First-principles data

At the r2SCAN level, a neutral Ti-on-Na antisite in Na2Ti6O13 in C2/m (42-atom cell) (remark: doubtful) shows a total magnetic moment per cell of 3 μB. At the r2SCAN level, the point defect Be_Al (site 1 of 3) in GaAl5As4Sb2 in P2 (1 in 10) shows a length of lattice vector a of 5.769 Å, a cell length b of 5.833 Å, a length of lattice vector c of 9.135 Å, an average bond length at the dopant site (4 nearest neighbors) of 2.359 Å and a volume change per atom of -2.175 %. At the HSE06 level, the (001) surface of Sc5GeS4 in I4/m (10.4 Å film) (remark: doubtful: it includes the strain energy of another functional's geometry) shows a surface energy σ of 0.61 J/m². According to r²SCAN+rVV10, the (11-20) surface of AuSn2Sb in R3m (6.2 Å film) has a calculated energy band gap of 0.00 eV. At the r2SCAN level, Cd substituting for Ga in La2GaAl5 in Amm2 (1 in 4) shows a ΔE_sub of 0.78 eV. According to SCAN+rVV10, the point defect Gd_La in LaRhBN in P4/nmm (1 in 8) has a density of electronic states g(E) within roughly 0.4 eV on either side of the Fermi level of 0.195 states/eV per atom, a spin polarisation of the electronic states near the Fermi level of 0.35 %, a total magnetic moment per cell of 7.041 μB and a highest spin moment of any atom of 6.870 μB. At the r2SCAN level, cesium hexabromouranate(IV) in Fm-3m (remark: doubtful) shows a density of electronic states g(E) within roughly 0.2 eV on either side of the Fermi level of 0.934 states/eV per atom and a spin polarisation of the electronic states near the Fermi level of 100 %. According to r²SCAN+SOC, Y substituting for Lu in LuCuSi in P63/mmc (1 in 8) has a density of electronic states g(E) within roughly 0.4 eV on either side of the Fermi level of 0.343 states/eV per atom. At the HSE06 level, Ge substituting for Bi in Ni5GaBi in P4/mmm (1 in 4) shows a density of electronic states g(E) within roughly 0.4 eV on either side of the Fermi level of 0.338 states/eV per atom. At the PBEsol level, TaWCo4 in P-3m1 shows a ΔH_f of -0.15 eV/atom. At the r²SCAN+D3(BJ) level, the (0 1 0) surface of Ca6O5F in C2/m (10.1 Å film) shows a calculated energy band gap of 0.00 eV. At the HSE06 level, Ga substituting for Ge in ZrPtGe in P63mc (1 in 12) shows a density of electronic states g(E) within roughly 0.4 eV on either side of the Fermi level of 0.093 states/eV per atom. At the r²SCAN+SOC level, a neutral Au-on-Cu antisite in AuCuIn4 in P4/mmm (24-atom cell, from the pure elements) shows an E_form of -0.74 eV. At the HSEsol level, Ca3Sn in P6_3/m shows a density of electronic states g(E) within roughly 0.2 eV on either side of the Fermi level of 0.263 states/eV per atom. According to r2SCAN, the point defect Ga_Al in FeCu2Al4 in I4/mmm (1 in 20) has a ΔE_sub of 0.29 eV. According to r2SCAN, Cu2SiSSe2 in Cmc2_1 has a hole eff. mass (directional harmonic avg.) of 0.677 m₀. At the PBEsol level, Y2Sc2CSn2 in I4/mmm shows a G_VRH of 53.37 GPa, an aggregate Young's modulus Y (VRH) of 131.5 GPa, an elastic stiffness constant C11 of 183.6 GPa, an elastic stiffness constant C12 of 43.10 GPa, an elastic stiffness constant C13 of 29.37 GPa and an elastic stiffness constant C33 of 168.0 GPa. At the HSE06 level, the point defect Sn_Bi (site 3 of 4) in MgBi4O8 in P1 (1 in 8) shows a calculated widest band gap in the vicinity of the Fermi level of 1.201 eV and a calculated energy separation between the highest filled and lowest empty states of 0.000 eV. According to WC, the (1 0 0) surface of Nb2CuSi2 in Immm (5.5 Å film) (remark: doubtful: it includes the strain energy of another functional's geometry) has a surface energy σ of 2.78 J/m². At the r²SCAN+SOC level, a neutral Ge interstitial in RbGeO6I in P312 (27-atom cell, from the pure elements) shows an E_form of 0.71 eV. According to HSE06, the point defect S_O (next to 1 Mg and 3 Mo) in MgMo2O5 in Cmcm (1 in 30) (remark: doubtful: the cell isn't fully relaxed) has a density of electronic states g(E) within roughly 0.4 eV on either side of the Fermi level of 0.113 states/eV per atom. At the PBEsol level, the (0 0 1) surface of TaRhP in Pnma (7.1 Å film) shows a density of electronic states g(E) within roughly 0.2 eV on either side of the Fermi level of 0.745 states/eV per atom. At the r²SCAN+rVV10 level, TiAuAl in F-43m shows a calculated widest band gap in the vicinity of the Fermi level of 0.856 eV and a calculated energy separation between the highest filled and lowest empty states of 0.856 eV. At the PBEsol level, the neutral point defect V_Ga (site 1 of 2) in Ga3AlP2As2 in Fmm2 (32-atom cell, from the pure elements) shows an E_form of 3.77 eV.